- orthorhombic AlGaMo (space group Amm2), (001) face: r²SCAN r2SCAN E$_{ads}$(H$_2$, molecular) -0.68 eV
- orthorhombic Al$_2$BiLaO$_6$ (space group Cmc2$_1$): r²SCAN crystal density 7.53 g/cm3
- trigonal K$_7$Cs$_2$Sb$_3$ (space group P$\bar{3}$m1): optB86b-vdW crystal density 3.27 g/cm3, energy above the convex hull of competing phases 0 meV per atom
- orthorhombic Nb$_2$CdHgO$_7$ (space group Ima2), (110) face: r²SCAN E$_{surf}$ 1.6 J/m²
- tetragonal Hg$_2$Be$_3$Si$_5$As$_{10}$ (space group I$\bar{4}$): r²SCAN+rVV10 incompressibility 79 GPa
- cubic AlInCs$_2$F$_6$ (space group Fm$\bar{3}$m), (111) face: r²SCAN+rVV10 E$_{surf}$ 0.3 J/m²
- YB3O6 (space group P-1): r²SCAN+rVV10 modulus of rigidity (G) 50 GPa, Young's modulus (Y) 131 GPa
- hexagonal ScAuO$_2$ (space group P6$_3$/mmc): HSE06 formation energy from the elements -2.3 eV/atom
- orthorhombic CrAlSr$_2$O$_5$ (space group Ima2), (110) face: r²SCAN E$_{surf}$ 1.3 J/m²
- orthorhombic Ac$_3$SbP$_2$ (space group Immm): r²SCAN+rVV10 formation energy from the elements -1.6 eV/atom
- rhombohedral TaAlBa$_2$O$_6$ (space group R$\bar{3}$m): HSE06 net magnetic moment μ 0.0 μB/atom
- monoclinic ZrAs$_2$O$_7$ (space group P2$_1$/c), V$_{\mathrm{O}}^{0}$ defect: r²SCAN total magnetic moment difference (cell with one vacancy minus perfect cell) 0.00 Bohr magnetons